Calculated properties

[r²SCAN] Ti₅As₂S (space group Pbam): intraband plasma frequency = 2.42 eV, rms Fermi velocity ⟨v_F²⟩^(1/2) = 2.91 ×10⁵ m/s, ρ0λ product = 25.4 ×10⁻¹⁶ Ω m², ωp,min = 2.22 eV, largest principal value of ωp = 2.57 eV, ρλ along the most favorable axis = 22.4 ×10⁻¹⁶ Ω m²
[r²SCAN] Zr₂MnSi₂ (space group P4/mbm): average Bader volume per Zr atom = 14.8 Å³, average Bader volume per Mn atom = 15.7 Å³, average Bader volume per Si atom = 20.0 Å³
[r²SCAN] IrSe2 (space group Pnma): shortest Ir–Se bond length = 2.44 angstrom
[r²SCAN] rock-salt terbium monosulfide: unscreened free-carrier plasma energy ħω_p = 7.06 eV, lowest plasmon energy ħω_pl = 3.03 eV, extent of the optically clear region above the plasmon energy = 0.00 eV, negative of the ratio of the real to the imaginary part of the permittivity at 633 nm = 5.0, total solar absorptance of an opaque surface = 19 %, visible light transmittance of a 10 nm film = 78 %
[r²SCAN+rVV10] NaAuNpSe₃ (space group Cmcm): a-axis electron effective mass = 2.6 m_e, electron effective mass along c = 4.2 m_e, effective electron mass in the b direction = 12 m_e
[HSE06] KIn₄I₅ (space group I4/m): calculated smallest direct gap = 2.06 eV, calculated band gap including spin-orbit coupling = 2.00 eV, calculated direct gap Eg,dir with spin-orbit coupling included = 2.00 eV
[r²SCAN] U₂Ni₂Sn (space group P4/mbm): E_form = -0.3 eV atom⁻¹
[r²SCAN] LaPt₄Zn₂Al (space group R-3m): lanthanum electric field gradient (Vzz) = -13.1 ×10²¹ V/m², EFG asymmetry parameter η at the La site = 0.00, abs(CQ) for La = 65.4 MHz, highest pure quadrupole resonance frequency of lanthanum = 14.0 MHz, zinc electric field gradient (Vzz) = 4.93 ×10²¹ V/m², EFG asymmetry parameter η at the Zn site = 0.00
[r²SCAN] TiTa4Se8 (space group P63/mmc): E_form = -1.0 eV atom⁻¹
[r²SCAN] ZrMoP (space group P-62m): avg. Im ε_inter for λ from 800 to 2500 nm = 22
[r²SCAN] Cu₅Al (space group Cmmm): unscreened free-carrier plasma energy ħω_p = 8.36 eV, minimum unscreened ħω_p over polarizations = 7.98 eV, lowest plasmon energy ħω_pl = 11.85 eV, negative of the ratio of the real to the imaginary part of the permittivity at 633 nm = 3.7, total solar absorptance of an opaque surface = 19 %, visible light transmittance of a 10 nm film = 51 %
[r²SCAN+rVV10 shifted to the HSE06 gap] Al₂Se₃ (aluminum selenide) (space group Imm2): static refractive index n(0) = 2.36, electronic contribution to the dielectric constant = 5.55, refractive index at 589 nm = 2.47, long-wavelength Δn = 0.053, optical anisotropy Δn (589 nm) = 0.054, direct absorption edge (α = 1 μm⁻¹) = 3.22 eV